Calculated properties

formula & symmetry & system & functional & density of states N(E) averaged over approximately E$_{F}$ ± 0.4 eV [states/eV per atom] \\
\hline
Cr5B3 & I4/mcm & at 12 GPa & r2SCAN-L & 0.780 \\